With HSE06, we obtain for cubic Mn1 Ni7 [Fm-3m] (biaxially strained by -2.25% in the (001) plane, cell otherwise fixed) (remark: doubtful: the cells may be in different spin or electronic states, so their differences needn't come from the stated change) a magnetic moment of 1.1 Bohr magnetons per atom.
Calculations on monoclinic Be4 K1 Li2 Na1 P4 [C2/m] with PBEsol yield an effective mass of electrons of 0.42 m_0.
With HSE06, we obtain for monoclinic Ni1 O4 S2 Ta2 [Cm] a magnetic moment of 0.2 Bohr magnetons per atom.
In experiments on O2 Sr1 (tetragonal, I4/mmm) at ambient pressure, the density is 4.78 g/cm³ (298 K). Calculations on orthorhombic O2 Sr1 [Immm] (pressure: 5 GPa) with HSE06 yield an a-axis length of 4.158 Å, a cell length b of 4.327 Å, a c lattice constant of 4.834 Å, a mass density of 4.567 g/cm3, a ⟨dNN⟩ of 1.822 Å and a shortest Sr nearest-neighbour distance of 2.522 Å.
With PBEsol, we obtain for arsenopyrite-type FeAsTe (remark: without LO-TO splitting) a highest optical phonon frequency at Γ of 332 1/cm.
With HSE06, we obtain for tetragonal Br5 Cs2 Mo1 O1 [I4mm] a calculated band gap of 2.5 eV.
Calculations on monoclinic Ag4 Pt1 Sn1 [C2/m] with HSE06 yield a ΔEf of -0.1 eV per atom.
With MACE-MPA-0 (machine-learned potential), we obtain for Ag2InGaSeTe3 [P1] (at 4 GPa) a minimum optical phonon frequency ω_min at the Γ point (imaginary modes negative) of 20.85 1/cm.
Calculations on Ca6SnSe2S6 [Fm-3m] with HSE06 yield a mass density of 3.104 g/cm3, a ⟨dNN⟩ of 2.745 Å, an a-axis length of 11.49 Å and an average nearest-neighbor distance at the 6-coordinate Sn site of 2.598 Å.
Calculations on tetragonal Cu1 Ni1 Pd1 Si1 [I-4m2] with r²SCAN yield an electronic DOS in a window of about ±0.2 eV centered on the Fermi energy of 0.419 states/eV per atom, a ⟨vF⟩ of 6.289 10⁵ m/s, a free-carrier plasma energy averaged over all directions of 6.916 eV, an unscreened plasma energy in the basal plane of 5.958 eV, a bare c-axis plasma frequency ωp,c of 8.515 eV and a direction-averaged ρλ of 8.595 10⁻¹⁶ Ω m².
Calculations on monoclinic Ge6 Si3 Sn1 [Cm] with r²SCAN (remark: without LO-TO splitting) yield a highest optical phonon frequency at Γ of 400 1/cm.
Calculations on trigonal C1 Se2 Ta1 W1 [P3m1] with BEEF-vdW yield a ΔEf of -0.5 eV per atom.
With HISS, we obtain for rhombohedral Hf2 N1 Sn1 [R-3m] a calculated band gap of 0.0 eV.
With optB88-vdW, we obtain for KRbAuBr3Cl [Pm] a ΔEf of -1.4 eV per atom.
Calculations on orthorhombic Ba2 Cu1 Se3 [Immm] with LDA+U yield an electronic DOS in a window of about ±0.2 eV centered on the Fermi energy of 0.168 states/eV per atom.
Calculations on Zr2AuGa [Pmmm] with AM05 yield a ΔEf of -0.6 eV per atom.
With LDA, we obtain for tetragonal Br1 Te1 Y1 [P4/nmm] (remark: doubtful) a mh* (harmonic average over directions) of 0.354 m_0.
With r²SCAN+D3(BJ)-ATM, we obtain for FrCsTiCl6 [F-43m] a static dielectric constant κ of 6.
With PET-OMat-S (machine-learned potential), we obtain for WCu2 [I4/mmm] a volume per atom of 13 Å³/atom.
With PET-MAD-S 1.6 (machine-learned potential), we obtain for tetragonal Br1 F1 Rb1 [I4/mmm] a minimum optical phonon frequency ω_min at the Γ point (imaginary modes negative) of 43.92 1/cm.
Calculations on tetragonal Co3 Fe2 Pd1 [P4mm] with PBEsol yield a magnetic moment of 1.8 Bohr magnetons per atom.
Calculations on Mg2YAg3 [P4/mmm] with PBEsol yield a B0 of 71 GPa.
With HSE06, we obtain for monoclinic C1 Ge3 Si6 [Cm] (uniaxially strained by -3% along [001]) a volume per atom of 18 Å³/atom.
With HSE12s, we obtain for tetragonal Pd1 Zr2 [I4/mcm] an electronic DOS in a window of about ±0.2 eV centered on the Fermi energy of 0.833 states/eV per atom.